Task: estimate the r²SCAN result for cubic TiRuTe (titanium ruthenium telluride) [F-43m].
Answer: density 8.08 g/cm³, energy above competing phases 40 meV/atom and cohesive energy 5.10 eV/atom

Q: What does r²SCAN give for orthorhombic Na₂Ru₂O₇ (sodium ruthenium oxide) [Ima2]?
A: The density is 4.59 g/cm³, the energy above competing phases is 182 meV/atom, the cohesive energy is 4.25 eV/atom and the states at Fermi level is 0.27 per eV per atom.

Task: estimate the r²SCAN result for the (001) surface of KNiGa4Ge2 [P4/mmm] (no spin).
Answer: work function 2.17 eV

Task: estimate the GGA-PBEsol result for trigonal Ag₄CdAl₃ intermetallic [P3m1].
Answer: energy of formation -0.06 eV/atom

Task: estimate the derived from HSE06, and from the study of self-trapping (r2SCAN, with the carrier's self-interaction removed), with any spin-orbit correction result for Bi2Mo3O12 [Pba2].
Answer: computed band gap, with any spin-orbit shift, less the depth of the self-trapped electron's level 2.01 eV

Task: estimate the HSE result for ZnGaGeN3 [Cc].
Answer: volume 11.4 Å³/atom

Q: What does r2SCAN+D4 give for the (11-26) surface of rhombohedral Sc₂TaS₆ (scandium tantalum sulfide) [R-3] (remark: perhaps lowered by a distortion)?
A: The surface energy is 0.31 J/m2.

Q: What does r²SCAN give for CsCl-type ScCd?
A: The density is 5.99 g/cm³, the energy above competing phases is -66 meV/atom, the cohesive energy is 2.87 eV/atom and the states at Fermi level is 0.81 per eV per atom.

Q: What does r²SCAN give for monoclinic MgHf₁₈N₁₂S₁₅ [Cm] (remark: the magnetic order is undecided)?
A: The net moment is 0.04 μB/atom.

Task: estimate the r²SCAN result for monoclinic CuUVO₆ (copper uranium vanadium oxide) [P2₁/c].
Answer: bulk modulus 51 GPa

Q: What does r²SCAN give for rhombohedral Ba₂PbHfO₆ (barium lead hafnium oxide) [R-3]?
A: The volume is 15.1 Å³/atom.

Task: estimate the r²SCAN result for Ta2WO8 [Cmmm].
Answer: volume 11.8 Å³/atom